Simulation summary

| crystal | symmetry | system | functional | remark | surface energy [J/m2] |
|---|---|---|---|---|---|
| Sc5AlN6 | C2/m | (100) surface, 6.7 Å film | PW91 | doubtful: it includes the strain energy of another functional's geometry | 1.06 |
| CdHgSe2 | P3m1 | (11-20) surface, 8.8 Å film | PBE | - | 0.16 |
| NiAl3 | P21/m | (010) surface, 4.3 Å film | PBE | doubtful: it includes the strain energy of another functional's geometry | 1.38 |
| Ta2WSi6 | C222 | (001) surface, 19.6 Å film | PW91 | doubtful: it includes the strain energy of another functional's geometry | 2.11 |
| rock-salt YN | Fm-3m | (110) surface, 6.9 Å film | LDA | doubtful: it includes the strain energy of another functional's geometry | 2.37 |
| NbMo(1 1 0) slab | Pm-3m, #221 | film 9.1 angstroms in thickness | PBEsol | doubtful: it includes the strain energy of another functional's geometry | 2.84 |
| PtGe2(0 1 0) slab | Pnnm, #58 | film 15.5 angstroms in thickness | PET-OMat-S (machine-learned potential) | - | 0.91 |
| ordered Mg0.5Zn0.5O(0 1 0) slab | Cm, #8 | film 8.1 angstroms in thickness | PBE | doubtful: it includes the strain energy of another functional's geometry | 1.24 |
| Ga5N2P2As(11-20) slab | R3m, #160 | film 7.2 angstroms in thickness | r2SCAN | doubtful: it includes the strain energy of another functional's geometry | 0.40 |
| VO2(R) | - | (1 0 0) surface plane, film 4.6 angstroms in thickness | LDA | doubtful: it includes the strain energy of another functional's geometry | 1.21 |
| B2 CoFe(1 1 0) slab | Pm-3m, #221 | film 6.0 angstroms in thickness | r2SCAN | doubtful: it includes the strain energy of another functional's geometry | 2.68 |
| Ta2W2CN3(1 0 0) slab | Imm2, #44 | film 5.8 angstroms in thickness | r2SCAN | - | 3.11 |
| WGeSi(0 1 0) slab | Fmm2, #42 | film 14.0 angstroms in thickness | PBE | - | 1.90 |
| Pb3S2Se(0 0 1) slab | Immm, #71 | film 12.7 angstroms in thickness | PBEsol | - | 0.42 |
| PbGe(1 1 0) slab | F-43m, #216 | film 9.1 angstroms in thickness | AM05 | doubtful: it includes the strain energy of another functional's geometry | 0.54 |
| In2AlNP2(11-20) slab | P3m1, #156 | film 7.7 angstroms in thickness | PBEsol | - | 0.71 |